{"compound": "tetragonal Mg2Pt2ZnIn", "space_group": "P-4m2, No. 115", "method": "vdW-DF-cx", "remark": "doubtful: it includes the strain energy of another functional's geometry", "formation energy referenced to the F-43m phases of MgPtIn and MgPtZn [meV atom⁻¹]": 21.30}